transition-state theory on optB88-vdW//r2SCAN+rVV10 gives the reaction F* + BuSH → SBu* + HF (BuSH = butanethiol) on amorphous SiO2 with a surface F density of 4.1 nm⁻² (1.45 nm² supercell, gas pressure 10 Pa) (remark: r2SCAN+rVV10 missed its lab check on sticking probabilities; one patch of a glass that a learned potential made; the slab has a lower form; with estimated vibrations) a log10(net TOF / s⁻¹) at 150 °C, without competing reactions of -12.0, a log10(net TOF / s⁻¹) at 250 °C, without competing reactions of -9.8, a log10(net TOF / s⁻¹) at 350 °C, without competing reactions of -8.3 and a log10(net TOF / s⁻¹) at 450 °C, without competing reactions of -7.2.